Calculated properties

formula & system & method & remark & tilt angle of the tails relative to the surface normal [degrees] \\
\hline
unfunctionalized MgO(100) & ordered monolayer of the phosphonic acid C12H27O3P (R-PO(OH)2 → RPO3H* + H*, R = dodecyl, H* on a surface anion), coverage 3.79 molecules nm⁻², 1 per surface cell & rev-vdW-DF2 & this kind of calculation missed its lab check; such tilts were far too large & 48 \\
unmodified ZrO2(-111) in the monoclinic phase & ordered monolayer of the thiol C6H5F9S (R-SH → RS* + H*, R = 1H,1H,2H,2H-perfluorohexyl, H* on a surface anion), coverage 2.25 molecules nm⁻², 1 per surface cell & rev-vdW-DF2 & this kind of calculation missed its lab check; such tilts were far too large & 62 \\